Calculated properties

Crystal & Symmetry & Method & Density [g/cm³] & Mean distance to the nearest neighbour [Å] & Lattice constant a [Å] & Lattice constant c [Å] & Mean distance from the Ba site to its 16 nearest neighbours [Å] \\
\hline
BaRuRhP2 & I-4m2 & r²SCAN & 6.716 & 2.544 & 3.978 & 12.60 & 3.573 \\